Computed values

Task: estimate the binary-encounter-Bethe (BEB) theory on Hartree-Fock orbitals with an ωB97M-V threshold result for gaseous WOCl4(SMe2) (name: tetrachloro(dimethyl sulfide)oxotungsten) (remark: not checked against measurements; Hartree-Fock's electronic state may differ from DFT's).
Answer: peak total electron-impact ionization cross section 25.4 Å² and electron energy at the peak of the ionization cross section 75 eV

Task: estimate the r²SCAN+rVV10 result for antipolar orthorhombic Hf0.5Zr0.5O2 (space group Pbca) in which aluminum and gallium substitute for 3.12% and 3.12% of the cations, respectively, and 1.56% of the oxygen sites are left empty to compensate (zero stress, one Hf15Zr15AlGaO63 special quasirandom structure (SQS)).
Answer: mean Bader charge of Al 2.59 e, mean Bader charge of Hf 2.73 e, mean Bader charge of Zr 2.68 e, mean Bader charge of Ga 2.00 e and mean Bader charge of O -1.36 e

Task: estimate the PBE0-D3(BJ)//ωB97X-D3(BJ) result for the gas-phase dissociation ZrCl3(OSiMe3) → ZrCl2(OSiMe3) + Cl (remark: not checked against measurements).
Answer: bond dissociation energy at 0 K 5.00 eV

Task: estimate the r²SCAN result for ScRe2 [P63/mmc] (r2SCAN structure).
Answer: mean Fermi velocity 4.61 ×10⁵ m/s

Task: estimate the r²SCAN+rVV10 result for polar orthorhombic (Pca21) Hf0.5Zr0.5O2 with Gd on 12.5% of the cation sites, Si on 6.25% of the cation sites and compensating vacancies on 3.12% of the O sites (stress-free, one quasi-random Hf13Zr13Gd4Si2O62 cell) (remark: a more distorted form of the stress-free polar phase is lower).
Answer: effective coordination number of Gd 6.9, mean bond length of Gd 2.319 Å, effective coordination number of Hf 6.3, mean bond length of Hf 2.116 Å, effective coordination number of Zr 6.4 and mean bond length of Zr 2.135 Å

Q: What does transition-state theory on rev-vdW-DF2//r²SCAN+rVV10 give for the reaction Mo(PhEt)2 → C16H19Mo* + H* (by C-H scission; Mo(PhEt)2 = bis(ethylbenzene)molybdenum) at a full inhibitor layer of bis(dimethylamino)dimethylsilane (bound by SiMe2(NMe2)2 → SiC6H17N2* + ½ H2; 2.0 per nm²), less one molecule per cell, on bare molybdenum(110) (in-plane cell area 1.54 nm², pressure of the gas 10 Pa) (remark: not checked against measurements; a spectator ligand has slipped on or left its metal; a structure isn't fully relaxed; with estimated vibrations)?
A: The log10 of the reaction probability per collision (250 °C) is 0.0.

Task: estimate the r²SCAN result for Al3Ir(0001)-Al (P63/mmc), flat clean surface (cut with its top layer 1.32 Å above the next (Al/Ir) layer, primitive surface cell).
Answer: relaxation of the top interlayer spacing (negative if it contracts) -13.2 %

Task: estimate the RPBE//rev-vdW-DF2 result for the Ta(CH3O)3N adsorbate on an ε-TaN(10-11) slab with N termination (remark: the same calculation in rev-vdW-DF2 missed its lab check).
Answer: formation energy (against Ta(s), CH4(g), H2O(g), NH3(g) and H2(g)) -0.83 eV